DFT results

hybrid DFT (HSE06) gives BaAg2Si2 (I4/mmm) (+1% biaxial strain in the (110) plane) (remark: without LO-TO splitting) a highest Γ-point phonon frequency of 366 1/cm.